Computed values

HSE06+SOC gives electrons in PtSiSb [Pbca] a highest power factor over relaxation time (with a coefficient of at least 100 microvolt per K, 300 K) of 5.7 ×10¹⁰ W/(m K² s) and a highest power factor over relaxation time (with a coefficient of at least 100 microvolt per K, 600 K) of 15 ×10¹⁰ W/(m K² s).
r²SCAN+SOC predicts that holes in Hf2RuPdSb2 [I-42d] (remark: The undoped crystal's own electrons and holes change the coefficient by 10 μV/K or more up to 10¹⁸ per cm³ at 900 K, and the second set's often at heavier doping and lower temperature too. Those values hang on the gap, and on giving electrons and holes the same relaxation time. HSE06 gives these bands a gap of 1.12 eV) has a Seebeck coefficient at 900 K (doping 1e+18 per cm³) of 404 μV/K, a Seebeck coefficient at 900 K (doping 1e+19 per cm³) of 534 μV/K, a Seebeck coefficient at 900 K (doping 1e+20 per cm³) of 347 μV/K and a Seebeck coefficient at 900 K (doping 1e+21 per cm³) of 172 μV/K.
DFT (r2SCAN) predicts that Ba3CaTiWO9 [P63mc] (remark: has imaginary modes) has an electronic permittivity of 4.05, a refractive index of 2.01, a birefringence of 0.024, a reflectance below the gap of 0.113, an electronic polarisability of 27.0 Å³ per formula unit and a highest polar longitudinal frequency of 856 cm-1.
DFT (r2SCAN) gives CuGeAsSe [R3m] a vibrational free energy (50 K) of 30 meV/atom, a vibrational free energy (100 K) of 25 meV/atom, a vibrational free energy (200 K) of 5 meV/atom, a vibrational free energy (298 K) of -26 meV/atom, a vibrational free energy (600 K) of -164 meV/atom and a vibrational free energy (1000 K) of -407 meV/atom.
DFT (r2SCAN) gives AgCr₄S₈Zn [F4̄3m, #216] a volume of 18 Å³ per atom.
DFT (r2SCAN) predicts that BiK₂NpO₆ [Fm3̄m, #225] (remark: has imaginary modes; without LO-TO splitting) has a highest zone-center phonon frequency of 728 cm⁻¹.
r²SCAN+U gives Fe₃O₆Ti [P1, #1] a rms displacement at 298 K (Fe, a) of 0.067 Å, a rms displacement at 298 K (Fe, b) of 0.069 Å, a rms displacement at 298 K (Fe, c) of 0.072 Å, a rms displacement at 298 K (Ti, a) of 0.064 Å, a rms displacement at 298 K (Ti, b) of 0.066 Å and a rms displacement at 298 K (Ti, c) of 0.066 Å.
DFT (r2SCAN) predicts that Mg₃O₇Ti₂ [Cmc2₁, #36] has a powder d of 5.99 pm/V, a largest d with pump and harmonic polarised alike of 12.1 pm/V and a Miller ratio of 0.120 pm/V.
HSE06+SOC predicts that AsBi₃S₃ [P2₁/m, #11] has a undoped conductivity over relaxation time (300 K) of 0.73 ×10¹⁸ per Ω m s, a undoped conductivity over relaxation time (600 K) of 3.0 ×10¹⁸ per Ω m s and a undoped conductivity over relaxation time (900 K) of 6.2 ×10¹⁸ per Ω m s.
r²SCAN+U predicts that Ca₃Ni₃O₈Pd [R3̄m, #166] (at T = 300 K) has a lattice thermal conductivity (a) of 9.2 W/(m K), a lattice thermal conductivity (b) of 9.2 W/(m K) and a lattice thermal conductivity (c) of 10 W/(m K).
DFT (r2SCAN) predicts that SrMoN3 [P1] has a vibrational free energy (50 K) of 70 meV/atom, a vibrational free energy (100 K) of 69 meV/atom, a vibrational free energy (200 K) of 59 meV/atom, a vibrational free energy (298 K) of 41 meV/atom, a vibrational free energy (600 K) of -47 meV/atom and a vibrational free energy (1000 K) of -219 meV/atom.
DFT (r2SCAN) gives Er₃S₆Sm [P2₁/m, #11] (at T = 300 K) a frequency below which heat is carried in 100 nm grains (50%) of 58 cm-1 and a frequency below which heat is carried in 100 nm grains (90%) of 112 cm-1.
HSE06+SOC gives electrons in the conduction band of double perovskite Ba₂NbO₆Sc a Seebeck coefficient at 600 K (doping 1e+18 per cm³) of -714 μV/K, a Seebeck coefficient at 600 K (doping 1e+19 per cm³) of -515 μV/K, a Seebeck coefficient at 600 K (doping 1e+20 per cm³) of -320 μV/K and a Seebeck coefficient at 600 K (doping 1e+21 per cm³) of -138 μV/K.
DFT (r2SCAN) predicts that lacunar spinel AlMo₄S₈ [F4̄3m, #216] has a mean phonon frequency (Al) of 327 cm-1, a mean phonon frequency (Mo) of 224 cm-1 and a mean phonon frequency (S) of 302 cm-1.
DFT (r2SCAN) gives CN₄Ti₅ [R3̄m, #166] a formation energy of -1.8 eV per atom.
r²SCAN+SOC predicts that electrons in CaPt3O6 [Cmmm] (remark: The undoped crystal's own electrons and holes change the coefficient by 10 μV/K or more up to 10¹⁹ per cm³ at 300 K, up to 10²⁰ at 600 K and up to 10²¹ at 900 K, and the second set's often at heavier doping and lower temperature too. Those values, of which some even have their sign reversed, hang on the gap, and on giving electrons and holes the same relaxation time. r2SCAN usually makes a gap too narrow. HSE06 gives these bands a gap of 1.02 eV) has a Seebeck coefficient at 900 K (doping 1e+18 per cm³) of 149 μV/K, a Seebeck coefficient at 900 K (doping 1e+19 per cm³) of 143 μV/K, a Seebeck coefficient at 900 K (doping 1e+20 per cm³) of 72 μV/K and a Seebeck coefficient at 900 K (doping 1e+21 per cm³) of -175 μV/K.